First-principles data

CaRbSbCl6 (#149)
functional: r2SCAN+rVV10
calculated direct gap E_g^dir: 3.78 eV
calculated band gap in the presence of spin-orbit coupling: 3.48 eV

C12H12F6N2O4Si (#14)
functional: DFT-HSE06
calculated E_g: 4.56 eV

SrRaI4 (#166)
functional: r2SCAN+rVV10
E_f: -1.95 eV/atom

β-SeO2 (Pmc21)
functional: r2SCAN+rVV10
splitting of the top two valence bands: 0.17 eV

Ir3La3Si7 (#38)
functional: DFT-r2SCAN
E_f: -0.96 eV/atom

Ca2MgSi2 (C2/m)
functional: DFT-r2SCAN
shortest Si–Si distance: 2.44 Å
closest Mg–Si contact distance: 2.73 Å
closest Ca–Si contact distance: 3.05 Å

FeRb4SbCl12 (#123)
functional: r2SCAN+U+rVV10 shifted to the HSE06 gap
refractive index at 589 nm (E ⊥ c): 1.98
RI at 589 nm (along c): 2.04

CaS2O6 (#146)
functional: r2SCAN+rVV10
electric field gradient V_zz at Ca: -1.16 ×10²¹ V/m²
quadrupole asymmetry parameter for calcium: 0.00
absolute value of the nuclear quadrupole coupling constant of calcium: 1.15 MHz
highest nuclear quadrupole resonance frequency of calcium: 0.246 MHz

K2PtNp3O12 (R-3m)
functional: DFT-r2SCAN
basal-plane hole effective mass: 2.0 m₀
hole effective mass along c: 2.9 m₀

NbSiO4 (#141)
functional: DFT-r2SCAN
electric field gradient V_zz at Nb: 16.2 ×10²¹ V/m²
quadrupole asymmetry parameter for niobium: 0.00
absolute value of the nuclear quadrupole coupling constant of niobium: 125 MHz
highest nuclear quadrupole resonance frequency of niobium: 20.8 MHz
electric field gradient V_zz at Si: -2.60 ×10²¹ V/m²
quadrupole asymmetry parameter for silicon: 0.00

InAu2PtSr (#44)
functional: DFT-r2SCAN
remark: metallic, and in good metals electrons carry most of the heat
Pugh's ratio B/G: 4.57
longitudinal elastic wave velocity (v_l): 3.06 km/s
shear-wave speed c_s: 1.26 km/s
mean sound speed: 1.42 km/s
characteristic Debye temperature Θ: 150 K
minimum lattice contribution to the thermal conductivity: 0.39 W/m-K

BiTl3Se4 (#166)
functional: r2SCAN+rVV10
mean atoms-in-molecules (AIM) charge on Tl: 0.64 e
mean atoms-in-molecules (AIM) charge on Bi: 1.13 e
mean atoms-in-molecules (AIM) charge on Se: -0.76 e

TcO2F (#74)
functional: DFT-r2SCAN
plasma frequency: 4.60 eV
RMS Fermi velocity: 5.11 ×10⁵ m/s
ρλ: 12.5 ×10⁻¹⁶ Ω m²
plasma frequency along the direction where it is lowest: 3.35 eV
highest plasma frequency ω_p in any direction: 5.32 eV
ρ_0λ along the best axis: 9.53 ×10⁻¹⁶ Ω m²

MgSrSi (#62)
functional: DFT-r2SCAN
mean atoms-in-molecules (AIM) charge on Sr: 1.31 e
mean atoms-in-molecules (AIM) charge on Mg: 1.45 e
mean atoms-in-molecules (AIM) charge on Si: -2.76 e

Ag2SrBaS2F2 (#99)
functional: DFT-HSE06
calculated direct gap E_g^dir: 2.39 eV
calculated band gap in the presence of spin-orbit coupling: 2.38 eV

Y3Mg2RhIr2Sn (Amm2)
functional: DFT-r2SCAN
incompressibility: 102 GPa

LaTlSeS (#160)
functional: r2SCAN+rVV10
electron effective mass for density of states calculations: 5.4 m₀
effective density of states for electrons at room temperature: 3.1e+20 cm⁻³
energy difference between the first and second conduction bands: 0.20 eV
hole mass: 0.41 m₀
density-of-states mass m_d* for holes: 0.42 m₀
effective valence band density of states (300 K): 6.8e+18 cm⁻³

NaZn2(SO3)2(OH)·H2O (#2)
functional: r2SCAN+rVV10
conduction-band effective mass at 17° to the b direction: 2.3 m₀
conduction-band effective mass at 29° from [10−1]: 3.8 m₀
conduction-band effective mass at 12° from [101]: 4.9 m₀

SrAg2TiF8 (P2/m)
functional: r2SCAN with spin–orbit coupling
spin-orbit-induced spin splitting in the valence band: 0.00 meV
VB spin-splitting coefficient α: 0.00 eV Å
spin splitting of the conduction band: 0.00 meV
conduction band spin splitting parameter α_c: 0.00 eV Å

V2Ba2O5 (#123)
functional: r2SCAN+U
ε_2^inter(0.5 eV): 13
ε_2^inter(0.75 eV): 5.5
ε_2^inter(1 eV): 2.8
ε_2^inter(1.25 eV): 1.9
ε_2^inter(1.5 eV): 1.4
ε_2^inter(2 eV): 0.45

Nb4RuIr3 (Pmmm)
functional: DFT-r2SCAN
cell volume per atom: 15.8 A^3/atom

C15H16N2O3 (#2)
functional: r2SCAN+rVV10
mean atoms-in-molecules (AIM) charge on C: 0.24 e
mean atoms-in-molecules (AIM) charge on H: 0.18 e
mean atoms-in-molecules (AIM) charge on O: -1.24 e
mean atoms-in-molecules (AIM) charge on N: -1.36 e

C14H15BrN2O (#4)
functional: r2SCAN+rVV10 shifted to the HSE06 gap
refractive index at 589 nm at 42° to the c axis: 1.66
index of refraction along b at a wavelength of 589 nm: 1.78
refractive index at 589 nm for light polarized at 33° to a: 1.80

AuPd2Zr (#139)
functional: DFT-r2SCAN
elastic tensor component C11: 240 GPa
elastic tensor component C12: 158 GPa
elastic tensor component C13: 139 GPa
elastic tensor component C33: 257 GPa
elastic tensor component C44: 83.9 GPa
elastic tensor component C66: 96.7 GPa